First-principles data

| Compound | Symmetry | System | Functional | Result |
|---|---|---|---|---|
| Pt<sub>7</sub>Ta | C2/m | - | PBEsol+SOC | density of states N(E) averaged over approximately E<sub>F</sub> ± 0.2 eV 0.789 states/eV per atom |
| AuNiSi<sub>2</sub>Zr | I-4m2 | lattice fixed to that of ZrNiCuSi<sub>2</sub> | r²SCAN | density of states N(E) averaged over approximately E<sub>F</sub> ± 0.2 eV 0.313 states/eV per atom; modulus of rigidity (Hill average) 88.58 GPa; Hill Young's modulus E<sub>H</sub> 238.3 GPa; C11 323.0 GPa; C12 192.3 GPa; C13 225.4 GPa |
| Au<sub>3</sub>FeTi<sub>4</sub> | P4/mmm | - | PBEsol | density of states N(E) averaged over approximately E<sub>F</sub> ± 0.2 eV 1.122 states/eV per atom |
| Ni<sub>5</sub>Ti | Cmmm | - | HSE06 | density of states N(E) averaged over approximately E<sub>F</sub> ± 0.2 eV 0.456 states/eV per atom; modulus of rigidity (Hill average) 90.20 GPa; Hill Young's modulus E<sub>H</sub> 236.5 GPa; Poisson's ratio ν<sub>H</sub> in the Hill approximation 0.311; polycrystalline longitudinal sound velocity 6.206 km/s; polycrystalline shear wave velocity 3.249 km/s |